DFT results

When neutral lanthanum on the platinum site (4-fold site) in La$_{2}$IrPt$_{3}$Si$_{4}$ (P$\bar{4}$m2, #115) (40-atom cell) is calculated with GGA-PBEsol, the density of states within about 0.4 eV of the Fermi level is 0.460 states/eV per atom.
We ran r²SCAN on Ti$_{4}$WRu$_{3}$ (P4/mmm, #123) and found that its density of states within about 0.4 eV of the Fermi level is 0.516 states/eV per atom.
We ran r²SCAN on SnGe$_{7}$C$_{2}$ (I$\bar{4}$m2, #119) and found that its shear modulus (Hill average) is 51.28 GPa, its Young's modulus (Hill average) is 128.2 GPa, its elastic constant C11 is 145.7 GPa, its elastic constant C12 is 56.49 GPa, its elastic constant C13 is 53.16 GPa and its elastic constant C33 is 154.1 GPa.
We ran r²SCAN on Sn$_{3}$SiO$_{8}$ (P3, #143) (remark: doubtful: the cell and its end members may not have kept one structure) and found that its energy of mixing from SiO2 and SnO2 in the P6322 structure is 11.28 meV/atom.
When the (110) surface of B2 LiTl (16.9 Å film) is calculated with HISS, the calculated band gap is 0.00 eV.
When the neutral antimony vacancy (5-fold site) in a sheet of BiSb$_{2}$GaSe$_{6}$ (20-atom cell) is calculated with HSEsol (remark: doubtful), the electron affinity is 5.26 eV.
When the (100) surface of HfVO$_{4}$ (Pmmm, #47) (7.7 Å film) is calculated with DFT-LDA, the net magnetic moment is 0.15 μB/atom.
When Ti4MoRh11 (Amm2) (close pair) is calculated with HSE (remark: doubtful: it includes the strain energy of another functional's geometry), the interaction energy of the pair (negative for attraction) is 0.141 eV.
We ran r²SCAN on a sheet of TiSn2Pt2Se10 and found that its lattice constant a is 3.740 Å, its lattice constant b is 32.34 Å and its height between the outermost atoms is 3.177 Å.
When a sheet of AgGaP2S6 (C2) (1 layer) is calculated with rVV10, the cleavage energy is 0.33 J/m2.
We ran r²SCAN on the (10$\bar{1}$0) surface of Pd$_{6}$Sb$_{2}$P (P$\bar{6}$2m, #189) (18.0 Å film) and found that its mean distance to the nearest neighbour is 2.541 Å, its distance between the film's outermost nuclei is 16.25 Å and its shortest distance between two atoms is 2.350 Å.
When a neutral Au vacancy in Li2AuGe (F-43m) (32-atom cell, from the pure elements) is calculated with r2SCAN+rVV10 (remark: doubtful: it includes the strain energy of another functional's geometry), the formation energy is 1.88 eV.
We ran GGA-PBEsol on Co substituting for Fe in NaFeO2 (Pc) (1 in 8) (remark: doubtful: it relaxed to a cell whose proportions differ from the given one's by over 8%) and found that its net spin moment of the cell is 1 μB and its largest spin moment on one atom is 3.267 μB.
When phi-AgIn2 (I4/mcm) is calculated with vdW-DF-cx, the density of states within about 0.2 eV of the Fermi level is 0.403 states/eV per atom.
When Sn substituting for Ti in TiPdTe4 (P-3m1) (1 in 4) is calculated with r2SCAN+rVV10, the lattice constant a is 4.026 Å, the lattice constant c is 11.54 Å, the mean distance from the doped site to its 6 nearest neighbours is 2.952 Å and the change in volume per atom is 1.818 %.
When Au$_{3}$Zn$_{7}$Cu (Cm, #8) is calculated with PET-OMat-S (machine-learned potential), the shear modulus (Hill average) is 22.82 GPa, the Young's modulus (Hill average) is 63.55 GPa, the highest zone-centre vibration of the computed cell is 175.7 cm⁻¹, the energy of mixing from Au3Cu8 and Au3Zn8 in the C2/m structure is -26.31 meV/atom, the Poisson's ratio (Hill average) is 0.393 and the longitudinal speed of sound in a polycrystal is 3.417 km/s.
When Zr$_{2}$TiZn$_{3}$ (P4/mmm, #123) is calculated with HISS, the calculated band gap is 0.00 eV.
When Ca$_{2}$Pd$_{3}$AuSi$_{4}$ (P$\bar{4}$m2, #115) is calculated with r²SCAN, the lattice constant a is 4.242 Å and the lattice constant c is 9.852 Å.
When a neutral Ag-on-Pd antisite (6-fold site) in AgPd2AuO4 (P2/m) (24-atom cell, from the pure elements) is calculated with r2SCAN+rVV10, the formation energy is 1.70 eV.
We ran MACE-MPA-0 (machine-learned potential) on Sr$_{2}$CdO$_{3}$ (Immm, #71) and found that its lowest optical phonon at the zone centre (negative if imaginary) is 88.32 cm⁻¹.
We ran r²SCAN on Ru substituting for Rh (11-fold site) in ScRh6P4 (P-6) (1 in 18) and found that its substitution energy is 0.23 eV.
We ran r²SCAN on the (11$\bar{2}$0) surface of Hf$_{2}$GeN (P6$_{3}$/mmc, #194) (6.4 Å film) and found that its mean distance to the nearest neighbour is 2.287 Å, its distance between the film's outermost nuclei is 5.042 Å and its shortest distance between two atoms is 2.087 Å.
When zinc incorporated on the indium sublattice (6-fold site) in In$_{2}$HfSe$_{3}$ (P2$_{1}$/m, #11) (1 in 8) is calculated with rVV10, the substitution energy is 0.92 eV.
We ran GAM on Mn$_{23}$C$_{6}$ (Fm$\bar{3}$m, #225) (remark: doubtful) and found that its density of states within about 0.4 eV of the Fermi level is 0.913 states/eV per atom, its spin polarisation near the Fermi level is 5.21 % and its largest spin moment on one atom is 2.996 μB.